First-principles data

MnNiCu2 (I4/mmm) by DFT (r2SCAN) → 400–700 nm absorption cross section per volume of a sphere in water in the small-particle limit 14 μm²/μm³, 700–1350 nm absorption cross section per volume of a sphere in water in the small-particle limit 6.6 μm²/μm³